gaseous Rh(NH2)4F2 was studied in PBE0-D3(BJ)//ωB97X-D3(BJ) (remark: spin-contaminated), where its energy of the quartet relative to the doublet equals 35.5 kJ/mol. gaseous Rh(CH3O)F5 was studied in ωB97M-V//ωB97X-D3(BJ) (remark: spin-contaminated; a ground state's spin is unsure), where its energy of the quartet relative to the doublet equals 0.1 kJ/mol.